FeZnCu4Ge2S8 in Amm2, No. 38 | r2SCAN meta-GGA | largest atomic moment 3.20 μB | magnetisation 0.00 T | lead of parallel spins over the best other order -9 meV per magnetic atom
Cu3Pd5 in Im-3m, No. 229 | r2SCAN meta-GGA | energy of formation -0.06 eV/atom
LiCu5Si2 in R-3m | r2SCAN meta-GGA | energy of formation -0.11 eV/atom
Mn2Rb3Br7 in I4/mmm, No. 139 | r²SCAN+U+rVV10 | density 3.97 g/cm³ | energy above competing phases 11 meV/atom
YFe2N2 in P-3m1, double counting: fixed, kelvin: 600 | PBEsol+DMFT at 600 K with a fixed double counting, paramagnetic | paramagnet's gap by DMFT 0.0 eV | paramagnet's largest lasting local moment along one axis by DMFT 2.7 μB | largest instantaneous local moment along one axis by DMFT 2.90 μB
Ga2MnNaO5 in C2/m, No. 12 | r²SCAN+U | density 4.97 g/cm³ | energy above competing phases 20 meV/atom
erbium ferrite orthoferrite | r²SCAN+U+V (U and V by linear response) (remark: 4f moments left out) | largest moment of an atom by r2SCAN+U+V 4.01 μB
CdBa2P2 in Cmc21, No. 36 | r2SCAN meta-GGA | energy of formation -1.08 eV/atom